First-principles data

Ir(111) (clean surface), C atom (bonded to 2 H and C, and to Ir of the surface; one of 2 alike) of intact adsorbed C2H4, adsorption density 0.98 nm⁻² / PBEsol ΔSCF on r2SCAN+rVV10 geometries / core-level C 1s binding energy (from the Fermi level, calibrated to one measured line): 283.11 eV
the reaction cyclo[C(CC)CCCHCHCH]* → cyclo[C(C)CCCHCHCH]* + C* on Ru(10-15) / r2SCAN+rVV10//rev-vdW-DF2 (remark: not checked against measurements) / reaction energy (each species adsorbed separately): -0.20 eV
elemental silicon (space group Fd-3m), cleavage along the (110) plane, split where the atomic layer spacing is 1.92 Å / r²SCAN / traction (at a rigid opening of 0.15 Å): 11.8 GPa / traction (at a rigid opening of 0.3 Å): 19.1 GPa / traction (at a rigid opening of 0.45 Å): 23.3 GPa / traction (at a rigid opening of 0.6 Å): 25.2 GPa / traction (at a rigid opening of 0.72 Å): 25.6 GPa / traction (at a rigid opening of 0.8 Å): 25.5 GPa
Br–Nb pair (neutral atoms, isolated), lowest of the calculated electronic states / scalar-relativistic r2SCAN / highest occupied orbital energy (1.3 Å apart): -4.07 eV / highest occupied orbital energy (1.4 Å apart): -4.16 eV / highest occupied orbital energy (1.5 Å apart): -4.12 eV / highest occupied orbital energy (1.6 Å apart): -4.05 eV / highest occupied orbital energy (1.8 Å apart): -3.26 eV / highest occupied orbital energy (2 Å apart): -3.60 eV
α-cristobalite SiO2(101) with 4.9 single silanols per nm², band of the skeletal bend at CH bonded to two C and Ru (mixed with the antisymmetric Ru-C stretch of CH bonded to two C and Ru; the lower in wavenumber of 2 such; 2 modes per cell) at the reacting site after the step O-H* + RuCp2 → O-Ru(C5H5)* + CpH, 1.6 nm² cell / r2SCAN+rVV10 (remark: not checked against measurements; the product may have lower forms) / infrared intensity (per cell, field normal to the surface): 1.9 km/mol
unmodified tungsten (110), ordered monolayer of the phosphonic acid C6H6F9O3P (R-PO(OH)2 → RPO3H* + ½ H2, R = 1H,1H,2H,2H-perfluorohexyl), 2.83 molecules/nm², 1 per cell / rev-vdW-DF2 (remark: this kind of calculation missed its lab check; such tilts were far too large) / tilt of the tails from the surface normal: 55 degrees
bare (10-10)-oriented AlN surface, ordered monolayer of the thiol C18H38S (R-SH → RS* + H*, R = octadecyl, H* on a surface anion), 3.24 molecules/nm², 1 per cell / r2SCAN+rVV10 on rev-vdW-DF2 geometries (remark: not checked against measurements) / reaction energy per molecule (from the uncoated surface and the gas, negative if favourable): -4.52 eV
gaseous AlMe(tBu)⁻, anion of: (tert-butyl)(methyl)aluminium / ωB97M-V//ωB97X-D3(BJ) / ground-state spin multiplicity: 1
amorphous In2O3, In atom (bonded to 6 O; 3.52 Å from the defect) at an O vacancy holding two H (charge +2; as one H on metal and a hydroxyl; the missing O was bonded to 4 In; nearest metals In at 2.0 Å, In at 2.1 Å, In at 2.7 Å, In at 2.8 Å and In at 3.8 Å) / HSE06 on r2SCAN geometries (remark: such values missed their lab check, which had only other elements; a learned potential made the glass) / quadrupole coupling C_Q of ¹¹⁵In: -84 MHz
a-Al<sub>2</sub>O<sub>3</sub> with a surface OH coverage of 7.2 per nm², MoO2Cl2 adsorbed on a full inhibitor layer of (dimethylamino)trimethylsilane (bound by SiMe3(NMe2) + H* → SiC3H9* + C2H7N; 2.7 per nm²), less one molecule per cell,, 1.11 nm² of surface per supercell / transition-state theory on r2SCAN+rVV10 (remark: not checked against measurements; one patch of a glass that a learned potential made; the slab has a lower form; with estimated vibrations) / Arrhenius activation energy of molecular desorption (400 °C): 1.44 eV / log10 of the prefactor of molecular desorption in s⁻¹ (400 °C): 17.3 / log10 of the rate constant of molecular desorption in s⁻¹ (250 °C): 3.5 / log10 of the rate constant of molecular desorption in s⁻¹ (400 °C): 6.6 / log10 of the rate constant of molecular desorption in s⁻¹ (550 °C): 8.5
gas-phase reaction [AlMe2I]2 → 2 AlMe2I / a collision-limit estimate on r2SCAN-D4//PBE0-D3(BJ) (remark: not checked against measurements) / log10 of an upper bound on the high-pressure rate constant in s⁻¹ (200 °C): 7.0 / log10 of an upper bound on the high-pressure rate constant in s⁻¹ (300 °C): 9.1 / log10 of an upper bound on the high-pressure rate constant in s⁻¹ (400 °C): 10.6
gas-phase oxidative addition of HI to Ru(CO)<sub>3</sub> to form RuHI(CO)<sub>3</sub> / ωB97X-D3(BJ) / reaction entropy at 298 K and 1 bar: -152.4 J/(mol K) / zero-point contribution to the reaction enthalpy: 12.8 kJ/mol